Calculations on a surface Hf atom (bonded to H and 6 O; 0.9 Å below the adsorbate-free surface's top heavy atom; one of 2 alike) beside intact adsorbed SiH4 on bare, unpassivated (-111) surface of the monoclinic polymorph of HfO₂ (coverage 0.76 per nm²) with PBEsol ΔSCF on r²SCAN+rVV10 geometries (remark: its lab check passed, but had no case like this; its calibration, in a metal, may not carry over; at best metastable, as a reacted form is lower; less sure for a transition metal in a compound) yield an EB(Hf 4f7/2) (adsorbate-free surface E_vac = 0, calibrated to one experimental line) of 21.13 eV.